We ran DLPNO-CCSD(T)/CBS//B3LYP-D4 plus ωB97M-V/SMD solvation on CH₃C(O)OOH + SiH₂(GeH₃)₂ → CH₃COOH + SiH₂(GeH₃)(OGeH₃) (in water) (undissociated molecules at 1 mol/L in pure water, no explicit solvent) (remark: checked against only a few measurements) and found that its ΔG of reaction (25 °C) is -425.1 kJ mol⁻¹. When the aqueous reaction H2O2 + Y(OH)2(OYF2(H2O))(H2O) → YF2(OOH)(H2O) + Y(OH)3(H2O) (undissociated molecules at 1 mol/L in pure water, no explicit solvent) is calculated with LC-ωPBE-D3(BJ)/SMD//B3LYP-D4 (remark: checked against only a few measurements), the ΔG of reaction (25 °C) is 29.3 kJ mol⁻¹.